DFT results

r2SCAN meta-GGA run on MgCd₄TeS₄ (space group Imm2) finished: volume = 26.6 Å³ per atom